First-principles data

ZnHfN2 (I-42d) by LDA => Debye temperature from elastic wave velocities 330.8 K
GaAl5Sb5As (Cm, No. 8) by PET-OMAD-S (machine-learned potential) => Debye temperature from elastic wave velocities 281.5 K